{"formula": "cubic Ta4InSe4S4", "sg": "F-43m, #216", "case": "(001)-oriented surface, film thickness 15.6 Å", "xc": "HSE06 hybrid DFT", "work function [eV]": 4.91}
{"formula": "monoclinic Sr2Bi2O5", "sg": "P21/c, #14", "case": "Vac_{Bi}^{×} center, supercell of 36 atoms", "xc": "r2SCAN meta-GGA", "mean outward shift of the defect site's first shell of neighbours [Å]": 0.342, "largest shift of a host atom [Å]": 0.865}
{"formula": "tetragonal Ba2VO4", "sg": "I4/mmm, #139", "xc": "r2SCAN meta-GGA", "volume [Å³ per atom]": 15.2}
{"formula": "tetragonal PrFe2Si2", "sg": "I4/mmm, #139", "case": "(101)-oriented surface, film thickness 7.3 Å", "xc": "DFT (PBEsol)", "net magnetic moment [μB per atom]": 0.76}
{"formula": "monoclinic RbO3", "sg": "P21/c, #14", "case": "(001)-oriented surface, film thickness 3.7 Å", "xc": "DFT (PBEsol)", "ionization potential [eV]": 3.99}
{"formula": "D019 WCo3", "sg": "P63/mmc, #194", "case": "Ag_{W} center, 1 of 6 replaced", "xc": "r2SCAN meta-GGA", "lattice constant a [Å]": 5.078, "lattice constant c [Å]": 4.136, "mean distance from the doped site to its 12 nearest neighbours [Å]": 2.569, "change in volume per atom [%]": 1.586}
{"formula": "La2TaNbO8", "sg": "P2", "case": "Zr substituting for La (site 1 of 2), 1 in 4", "xc": "r2SCAN meta-GGA", "substitution energy [eV]": 2.15}
{"formula": "tetragonal Al2TeSe4", "sg": "I4/m, #87", "xc": "PBEsol+D3(BJ)", "calculated band gap [eV]": 1.38}
{"formula": "tetragonal Ba3NiN2O", "sg": "P4/mmm, #123", "case": "P_{N} center, 1 of 8 replaced", "xc": "B3LYP", "remark": "doubtful", "largest spin moment on one atom [μB]": 1.133}
{"formula": "monoclinic KGeF2Cl", "sg": "P21/m, #11", "case": "(010)-oriented surface, film thickness 11.7 Å", "xc": "vdW-DF-C09", "ionization potential [eV]": 6.08}
{"formula": "orthorhombic TaAu5", "sg": "Amm2, #38", "case": "(010)-oriented surface, film thickness 7.0 Å", "xc": "DFT (PBEsol)", "remark": "doubtful", "density of states within about 0.2 eV of the Fermi level [states/eV per atom]": 0.429}
{"formula": "monoclinic Sc4GeO8", "sg": "C2/m, #12", "case": "(100)-oriented surface, film thickness 10.1 Å", "xc": "EV93", "electron affinity [eV]": 3.31}
{"formula": "PtAg", "case": "(110) thin film, film thickness ~8 Å, {100}-oriented with respect to the parent cubic axes, Au in place of the outermost Ag", "xc": "HSE06 hybrid DFT", "calculated band gap [eV]": 0.00}
{"formula": "rhombohedral Y4RuCu2Zn", "sg": "R-3m, #166", "case": "(11-20)-oriented surface, film thickness 7.3 Å", "xc": "r2SCAN meta-GGA", "work function [eV]": 3.36}
{"formula": "orthorhombic YFeO3", "sg": "Pnma, #62", "xc": "DFT (PBEsol)", "formation energy [eV per atom]": -2.48}
{"formula": "Mg2Rh3In", "sg": "Cmmm", "xc": "r2SCAN+rVV10", "density of states within about 0.4 eV of the Fermi level [states/eV per atom]": 0.458}
{"formula": "double perovskite La2NiTiO6", "case": "(010)-oriented surface, film thickness 11.1 Å", "xc": "r2SCAN+rVV10", "largest spin moment on one atom [μB]": 1.655}
{"formula": "cubic ordered In0.125Ga0.75Al0.125N", "sg": "F-43m, #216", "case": "Vac_{N}^{×} center (next to 3 Ga and 1 In), supercell of 32 atoms", "xc": "r2SCAN meta-GGA", "remark": "doubtful: the moment doesn't fit the electron count, so bands are partly filled on this k-mesh", "net spin moment of the cell [μB]": 0.888, "largest spin moment on one atom [μB]": 0.111}
{"formula": "ordered In0.875Ga0.125Se", "case": "atomically thin sheet", "xc": "DFT (PBEsol)", "remark": "doubtful", "electron affinity [eV]": 4.31}
{"formula": "tetragonal Mg2Sc3Hf", "sg": "P4/mmm, #123", "xc": "r2SCAN meta-GGA", "lattice constant a [Å]": 3.249, "lattice constant c [Å]": 13.31, "density [g/cm³]": 4.279, "mean distance to the nearest neighbour [Å]": 3.167, "mean distance from Hf to its 12 nearest neighbours [Å]": 3.181}
{"formula": "monoclinic Co2Pt5Ni3", "sg": "C2/m, #12", "case": "(100)-oriented surface, film thickness 16.3 Å", "xc": "EAM (force field)", "surface energy [J/m²]": 2.72}
{"formula": "hexagonal Ti6CuGa2", "sg": "P-62m, #189", "case": "(10-10)-oriented surface, film thickness 6.3 Å", "xc": "DFT (PBEsol)", "density of states within about 0.2 eV of the Fermi level [states/eV per atom]": 1.520}
{"formula": "orthorhombic NbMoPt2Al4", "sg": "Pmm2, #25", "case": "Vac_{Mo}^{×} center, 32-atom cell, μ_i = μ_i(pure element)", "xc": "r2SCAN meta-GGA", "formation energy [eV]": -0.44}
{"formula": "orthorhombic Nb4VTl", "sg": "Amm2, #38", "xc": "HSE06 hybrid DFT", "formation energy [eV per atom]": 0.08}